DFT results

amorphous In-Ga oxide (In:Ga = 1:5), Ga atom (bonded to 6 O; 3.71 Å from the defect) at an O vacancy (charge +2; the missing O was bonded to 2 In and 2 Ga; nearest metals Ga at 2.0 Å, In at 2.4 Å, In at 3.0 Å, Ga at 3.1 Å and In at 3.3 Å) | HSE06 on r²SCAN geometries (remark: such values missed their lab check; a learned potential made the glass; includes a lasting rearrangement of the glass) | ⁷¹Ga QCC (C_Q): -12.8 MHz
intermediate (IM) on the aqueous-phase pathway for In–N bond breaking by HBr in the In(OH)2(H2O)-NH2 cluster model of InN, 3 further explicit waters, etchant at 1 mol/L, its parts already together, a path on which the metal first binds the new group; at this point: with the bond whole and a new group other than water on the metal | B3LYP-D4/C-PCM | internuclear distance of the scissile In–N bond to the leaving group: 2.239 Å | new In–Br bond length: 2.665 Å | angle between the newly bound group and the leaving group at the reaction center: 94 deg
CrB-type TaB, at the r2SCAN equilibrium geometry, lattice constants ordered c < a < b | HSE06 + Boltzmann transport with a constant mean free path (remark: the same calculation in r2SCAN missed its lab check) | normal Hall coefficient at 295 K (low field along a, negative for n-type conduction): -5.92 ×10⁻¹⁰ m³/C | ordinary low-field Hall coefficient R_H for B ∥ b at 295 K (negative for electrons): -4.36 ×10⁻¹⁰ m³/C | ordinary weak-field Hall coefficient at 295 K with the field along the c axis (negative for electron-like carriers): -9.10 ×10⁻¹⁰ m³/C | ordinary ⟨R_H⟩ (295 K, B → 0, orientation average): -6.46 ×10⁻¹⁰ m³/C
(0001) face of beta-Si3N4 carrying 6.0 NH2 sites and 6.0 NH sites per nm², band of the symmetric N-H stretch of NH2 bonded to Mo (one mode per cell) at the reacting site after the step N-MoF5* + NH3 → N-MoF4(NH2)* + HF (earlier: MoF6 binds at N-H and loses F as HF; one surface proton had also moved), simulation cell of 1.5 nm² | r²SCAN+rVV10 (remark: not checked against measurements; the product may have lower forms) | infrared intensity per cell for polarization perpendicular to the surface: 18 km/mol